DFT results

r2SCAN meta-GGA predicts that Ti diffusing interstitially in magnesium oxide (charge state +2, unpaired electrons: 2) (remark: In r2SCAN a form with the displaced host atom further from the guest, or the host further rearranged, lies up to 0.2 eV below the lowest compact form; this method missed its lab check) has a migration energy for three-dimensional diffusion of 0.84 eV.
HSE06 hybrid DFT predicts that a Ba self-interstitial in BaTeS3 [Pnma] (remark: further charges may be stable) has a transition level ε(+2/0) measured from the VBM of 1.55 eV and a transition level ε(+2/0) measured down from the CBM of 1.13 eV.
r2SCAN with HSE06 band edges gives O on the P site in K2LiAlP2 [Ibam] (in the growth that favours it most) a formation energy with the Fermi level at midgap of 1.44 eV.
r2SCAN+rVV10 with HSE06 band edges predicts that antisite Ge on the Te sublattice in Ga2GeTe [I-42d] (in the growth that favours it most) (remark: further charges may be stable) has a formation energy with the Fermi level at midgap of 0.20 eV.
r2SCAN meta-GGA predicts that the (001) surface of GdCo2Si2 [I4/mmm] (ending in Gd over Si) has a work function of 2.85 eV.
r2SCAN meta-GGA gives the (001) surface of Ho2CoIn8 [P4/mmm] (ending in 2 In over HoIn and, on the other side, ending in HoIn over 2 In) a γ_avg of 0.85 J m-2 and a tensile surface stress averaged over both faces and all in-plane directions of 1.7 N/m.
r2SCAN with HSE06 band edges gives Al on Sn's site in Cu2ZnSnSeS3 [P1] (in the growth that favours it most) a formation energy in the 0 charge state with the Fermi level at the valence band maximum of 0.89 eV and a formation energy in the -1 charge state with the Fermi level at the valence band maximum of 0.95 eV.
r2SCAN+rVV10 predicts that indium monofluoride [Pbcm] has a heat of formation of -1.86 eV/atom.